First-principles data

| Formula | Space group | Case | Theory | Remark | Result |
|---|---|---|---|---|---|
| Cs | Im-3m | +3% biaxial strain in the (111) plane, other dimensions held | SevenNet-l3i5 (machine-learned potential) | doubtful: the result may have an error that comes from the set-up or the analysis | energy relative to the unstrained cell 0.000 meV/atom; mean in-plane stress, positive in tension 0.000 GPa |
| K3P | P63/mmc, no. 194 | +1.8% shear, axes [1-100] and [0001] | PET-MAD-S 1.6 (machine-learned potential) | - | energy relative to the unstrained cell 0.347 meV/atom; shear stress 0.118 GPa |
| OsRh3B8 | Amm2 | -2.4% biaxial strain in the (001) plane | SevenNet-l3i5 (machine-learned potential) | - | energy relative to the unstrained cell 15.46 meV/atom; mean in-plane stress, positive in tension -11.57 GPa |
| MgZnSn2O6 | R3 | +2% biaxial strain in the (0001) plane, other dimensions held | PBE+D3 | - | energy relative to the unstrained cell 10.85 meV/atom; mean in-plane stress, positive in tension 7.023 GPa |
| ferroelectric NaNO2 | - | under uniaxial strain of +1% in the [010] direction | PBE+D3 | - | energy relative to the unstrained cell 0.171 meV/atom; uniaxial stress, positive in tension 0.526 GPa |
| ordered LiGa0.5Al0.5O2 | C2/m, no. 12 | (001) plane strained biaxially by +1% | GGA-PBE | - | energy relative to the unstrained cell 1.191 meV/atom; mean in-plane stress, positive in tension 2.350 GPa |
| Ba3WO6 | R-3, no. 148 | +1.6% equibiaxial strain in (0001), other strain components zero | CHGNet 0.3.0 (machine-learned potential) | - | energy relative to the unstrained cell 4.532 meV/atom; mean in-plane stress, positive in tension 2.323 GPa |
| MoSeTe | R3m, no. 160 | (0001) plane strained biaxially by +1% | PET-OMat-S+D3(BJ) (machine-learned potential) | - | energy relative to the unstrained cell 2.400 meV/atom; mean in-plane stress, positive in tension 1.787 GPa |
| LiAgGeS3 | P21, no. 4 | +2% equibiaxial strain in (001), other strain components zero | PET-OMat-S (machine-learned potential) | - | energy relative to the unstrained cell 4.699 meV/atom; mean in-plane stress, positive in tension 1.653 GPa |
| Sc6InN7 | R-3m, no. 166 | ε = -3% along [11-20], all other strain components zero | GGA-PBEsol | doubtful | energy relative to the unstrained cell 14.72 meV/atom |
| hexagonal close-packed Ru | - | (10-10) plane strained biaxially by -3% | GFN1-xTB (tight binding) | - | energy relative to the unstrained cell 41.47 meV/atom; mean in-plane stress, positive in tension -17.41 GPa |
| SiO2 | P6222, no. 180 | under uniaxial strain of +1.5% in the [1-100] direction | GGA-PBEsol | - | energy relative to the unstrained cell 1.187 meV/atom; uniaxial stress, positive in tension 1.906 GPa |
| epsilon-Ag3Sn | Pmmn | +1.5% biaxial strain in the (001) plane, other dimensions held | GGA-PBE | doubtful | energy relative to the unstrained cell 4.172 meV/atom |
| α-Si3N4 | P31c, no. 159 | under uniaxial strain of -1.5% in the [11-20] direction | GFN1-xTB (tight binding) | - | energy relative to the unstrained cell 1.947 meV/atom; uniaxial stress, positive in tension -3.629 GPa |
| TiAl | P-6m2, no. 187 | +3% equibiaxial strain in (0001), other strain components zero | PET-OMat-S (machine-learned potential) | - | energy relative to the unstrained cell 18.44 meV/atom; mean in-plane stress, positive in tension 5.302 GPa |
| Al3P2As | P3m1 | -0.8% biaxial strain in the (0001) plane | r²SCAN | - | energy relative to the unstrained cell 1.669 meV/atom; mean in-plane stress, positive in tension -1.572 GPa |
| Ga8As5Sb3 | Cm | +1.5% uniaxial strain along [001], other dimensions held | GGA-PBE | - | energy relative to the unstrained cell 1.708 meV/atom; uniaxial stress, positive in tension 1.511 GPa |
| cubic InAs | F-43m, no. 216 | under uniaxial strain of -1% in the [001] direction | GGA-PBEsol | - | energy relative to the unstrained cell 0.347 meV/atom; uniaxial stress, positive in tension -0.419 GPa |
| ordered Hf0.5Ti0.5MoC2 | C2/m, no. 12 | under uniaxial strain of -2% in the [010] direction | PET-MAD-S 1.6 (machine-learned potential) | - | energy relative to the unstrained cell 4.929 meV/atom; uniaxial stress, positive in tension -7.219 GPa |
| C | - | nanosheet, both in-plane lattice constants changed by +2.4% | LCBOP (force field) | - | energy relative to the unstrained cell 34.63 meV/atom; mean in-plane stress, positive in tension 8.216 N/m |
| InS | I4/mcm, no. 140 | ε = +2.25% along [110], all other strain components zero | PET-OMat-S (machine-learned potential) | - | energy relative to the unstrained cell 1.307 meV/atom; uniaxial stress, positive in tension 0.690 GPa |
| AgCu11Al4 | P-4m2, no. 115 | +1.5% equibiaxial strain in (001), other strain components zero | GGA-PBE | doubtful | energy relative to the unstrained cell 4.793 meV/atom |
| SnGeSi2O8 | Pm | -2.25% biaxial strain in the (100) plane | GGA-PBEsol | - | energy relative to the unstrained cell 13.04 meV/atom; mean in-plane stress, positive in tension -9.655 GPa |
| SnSi4 | Cm | -2.4% biaxial strain in the (001) plane | GFN1-xTB (tight binding) | - | energy relative to the unstrained cell 12.81 meV/atom; mean in-plane stress, positive in tension -3.537 GPa |
| Li2TaNbO6 | R3 | -0.75% biaxial strain in the (11-20) plane | PET-OMat-S (machine-learned potential) | - | energy relative to the unstrained cell 1.000 meV/atom; mean in-plane stress, positive in tension -1.964 GPa |
| ordered Sn0.25Ge0.75S0.5Se0.5 | Pm, no. 6 | +2.4% equibiaxial strain in (001), other strain components zero | rVV10 | - | energy relative to the unstrained cell 7.482 meV/atom; mean in-plane stress, positive in tension 1.878 GPa |
| AgCuF4 | P21/c | +2.4% shear strain between [001] and [010] | PBEsol+D3 | doubtful: it relaxed to a cell whose proportions differ from the given one's by over 8% | energy relative to the unstrained cell 1.104 meV/atom; shear stress 1.240 GPa |
| TiWO5 | Pmn21, no. 31 | under uniaxial strain of -1% in the [010] direction | GGA-PBE | - | energy relative to the unstrained cell 0.618 meV/atom; uniaxial stress, positive in tension -1.512 GPa |
| In2TeS | Fmmm | +2% biaxial strain in the (100) plane | r²SCAN | - | energy relative to the unstrained cell 3.106 meV/atom; mean in-plane stress, positive in tension 0.830 GPa |
| Li3SbNi2O6 | C2/c, no. 15 | +1.5% equibiaxial strain in (100), other strain components zero | PET-OMat-S (machine-learned potential) | - | energy relative to the unstrained cell 4.130 meV/atom; mean in-plane stress, positive in tension 4.320 GPa |
| CuAu-ordered AlGaAs2 | P-4m2 | +1.5% biaxial strain in the (110) plane | r²SCAN | - | energy relative to the unstrained cell 3.796 meV/atom; mean in-plane stress, positive in tension 1.741 GPa |
| ordered Ge0.5Si0.5O2 | I41md, no. 109 | (001) plane strained biaxially by +0.5% | CHGNet 0.3.0 (machine-learned potential) | - | energy relative to the unstrained cell 0.498 meV/atom; mean in-plane stress, positive in tension 1.800 GPa |